The ligand transfer F* + AlH(CH3)2 → H* + AlF(CH3)2, which hands H to a top Al atom (originally bonded to 2 O and 2 F) on F-terminated α-Al2O3(0001) (10.2 F/nm²) (surface area of 1.37 nm² per cell) was studied in rev-vdW-DF2//r2SCAN+rVV10 (remark: r2SCAN+rVV10 missed its lab check on barriers; a higher saddle may lie on the way; a lower path may exist; the saddle may be that of another motion; the starting site has a lower form), where its activation energy E_a, referenced to the adsorbed state equals 0.21 eV, its E_TS relative to the separated reactants equals -1.43 eV, its activation energy of the reverse reaction, measured from the adsorbed products equals 0.50 eV and its highest overall barrier between any state and a later state, with the desorption step counted equals 1.64 eV.
The reaction O-H* + O-ZnEt* → (O)2Zn* + C2H6 (later ligand exchange; following O-H* + ZnEt2 → O-ZnEt* + C2H6; the grafted Zn is bonded to two O and one OH of the surface) on hydroxylated monoclinic-phase HfO2(001) at 7.6 bridging OH per nm² (in-plane supercell area of 1.06 nm²) was studied in HSE06-D3(BJ)//r2SCAN+rVV10 (remark: r2SCAN+rVV10 missed its lab check on barriers), where its energy barrier equals 1.77 eV.
The etch step (*O)2SiF2 + Cl2(g) → (*O)SiClF2 + *OCl (Cl2 breaking the Si-O back bond) on α-quartz SiO2 (0001), 9.7 F/nm² (surface area of 1.44 nm² per cell) was studied in rev-vdW-DF2//r2SCAN+rVV10 (remark: r2SCAN+rVV10 missed its lab check on barriers; a lower path may exist), where its activation energy E_a, referenced to the adsorbed state equals 2.50 eV, its E_TS relative to the separated reactants equals 2.34 eV, its reverse barrier equals 0.46 eV and its overall energy barrier (largest energy rise from any state to any later state) equals 2.50 eV.
The etch step (*Si)CF3 → *SiF + CF2(g) (CF2 leaving; once the site has reacted with 2 F2; C in place of the reacting Si atom) on Si(100)-2×1 with the dangling bond of every dimer atom saturated by one F (simulation cell of 1.18 nm²) was studied in HSE06-D3(BJ)//r2SCAN+rVV10 with a ωB97M-V cluster correction (remark: r2SCAN+rVV10 missed its lab check on barriers; a lower path may exist; other bonds change too; the saddle covers only part of the step), where its E_a from an intermediate equals 1.58 eV.
The etch step (*Ge)(*GeH)2GeI + I(g) → (*GeH)2GeI2 + *Ge• (I• breaking the Ge-Ge back bond) on Ge(110) with a full layer of H, one on each top Ge atom (surface area of 1.36 nm² per cell) was studied in rev-vdW-DF2//r2SCAN+rVV10 (remark: r2SCAN+rVV10 missed its lab check on barriers; semilocal DFT tends to lower or remove radicals' barriers), where its activation energy E_a, referenced to the adsorbed state equals 0.25 eV and its reverse barrier equals 0.31 eV.
The reaction Si-N-H* + Si2Cl6 → Si-N-Si(SiCl3)Cl2* + HCl (next cycle's ligand exchange; following N-H* + SiCl4 → N-SiCl3* + HCl and then N-SiCl3* + NH3 → N-SiCl2(NH2)* + HCl and then N-SiCl2(NH2)* + NH3 → N-SiCl(NH2)2* + HCl and then N-SiCl(NH2)2* + NH3 → N-Si(NH2)3* + HCl; the grafted Si is bonded to one NH of the surface; SiCl3 = trichlorosilyl) on β-Si3N4(0001) slab with 6.0 NH2 and 6.0 NH surface sites per nm² (in-plane supercell area of 1.50 nm²) was studied in RPBE//r2SCAN+rVV10 (remark: r2SCAN+rVV10 missed its lab check on barriers), where its forward barrier from the adsorbed state equals 0.15 eV, its energy of the transition state with respect to the infinitely separated reactants equals 0.54 eV, its reverse barrier height measured from the adsorbed product state equals -0.03 eV and its overall barrier height including desorption, max(E_j − E_i) over all states i and later states j equals 0.58 eV.
The reaction O-H* + GaEt3 → O-GaEt2* + C2H6 (first ligand exchange) on amorphous InGaZnO4 with 6.9 × 10¹⁴ OH groups/cm² (in-plane supercell area of 1.16 nm²) was studied in HSE06-D3(BJ)//r2SCAN+rVV10 (remark: r2SCAN+rVV10 missed its lab check on barriers; one patch of a glass that a learned potential made), where its forward barrier from the adsorbed state equals 0.66 eV, its energy of the transition state with respect to the infinitely separated reactants equals -0.89 eV, its reverse barrier height measured from the adsorbed product state equals 1.72 eV and its overall barrier height including desorption, max(E_j − E_i) over all states i and later states j equals 0.66 eV.
The reaction AsH2C(CH3)3(g) → AsHC(CH3)3* + H* (dissociative adsorption; AsHC(CH3)3 goes to the Ga atom and H to the As atom) at two bonded surface atoms (bare Ga and bare As) on bare GaAs(111)A-(2×2) (A = 1.66 nm² per surface cell) was studied in HSE06-D3(BJ)//r2SCAN+rVV10 (remark: r2SCAN+rVV10 missed its lab check on barriers), where its E_a (relative to the adsorbed state) equals 1.20 eV, its TS energy vs. separated reactants equals 0.24 eV, its reverse barrier equals 1.03 eV and its overall activation energy, largest rise from any state to a later one equals 1.20 eV.
The etch step CCl4(g) → CCl3 (near the surface, with no covalent bond to it) + Cl (on 1 Zn), where the CCl3 is held as a cation (CCl4 breaking its C-Cl bond) on bare zinc-blende ZnS(110) (1.22 nm² cell) was studied in r2SCAN+rVV10 (remark: not checked against measurements; the saddle may be that of another motion), where its activation energy E_a, referenced to the adsorbed state equals 0.98 eV, its E_TS relative to the separated reactants equals 0.47 eV, its reverse barrier equals 0.05 eV and its overall energy barrier (largest energy rise from any state to any later state) equals 0.98 eV.
The reaction Si-O + CH3OH → Si-OCH3 + H-O of one molecule with one Si-O bond in hydrogen-free silicon oxycarbide glass with 9 atomic percent carbon (simulated as Si42C10O64) (at the bond giving the lowest saddle point located) was studied in rev-vdW-DF2 on r2SCAN+rVV10 geometries (remark: barely checked against measurements; the glass is a bond-switching model; probably about 0.2 eV too low, to judge by coupled cluster on molecules; includes the molecule's move from another atom, where it may react more easily), where its reaction barrier measured from the molecule's most stable state beside the bond equals 0.71 eV.
Within ωB97M-V//r2SCAN+rVV10, the ligand transfer F* + BCl3 → Cl* + BFCl2, which hands Cl to a top Cd atom (originally bonded to 7 F) on CdF2(111) surface (surface area of 1.50 nm² per cell) (remark: r2SCAN+rVV10 missed its lab check on barriers; a barrierless path may exist; the saddle may be that of another motion) is found to have an activation energy E_a, referenced to the adsorbed state of 0.17 eV, an E_TS relative to the separated reactants of -1.39 eV and an activation energy of the reverse reaction, measured from the adsorbed products of 0.30 eV.
Within RPBE//r2SCAN+rVV10, the reaction AsH3(g) + Cl* → AsH2* + HCl(g) (exchange with a surface group; the molecule's H atom bonds to the surface group's Cl atom, and the rest of the molecule stays on the surface) at a surface Al atom on otherwise uncovered (110) surface of AlSb (neighbouring Sb capped by H, 1.61 nm² simulation cell) (remark: not checked against measurements; a lower path may exist; no saddle was found; the barrier may be largely the molecule's release from another site) is found to have an E_a (relative to the adsorbed state) of 1.56 eV.
The reaction Al(CH3)2* → AlCH3* + CH3* (decomposition of an adsorbed fragment; the group's CH3 moves to a surface Si atom that is three or more bonds from its site, and its Al atom bonds to a surface Si atom that is two bonds from its site) at the two atoms of one dimer (Si-Al(CH3)2 and Si-CH3) on otherwise clean Si0.5Ge0.5(001)-(2×1) coherently strained to Si (−2.0% strain) (A = 2.36 nm² per surface cell) was studied in HSE06-D3(BJ)//r2SCAN+rVV10 (remark: r2SCAN+rVV10 missed its lab check on barriers; a state with two lone dangling bonds may have a lower, spin-polarized form; one random arrangement of the alloy; the surface rearranged as it relaxed), where its energy barrier measured from the start of the path equals 0.43 eV and its reverse barrier equals 1.18 eV.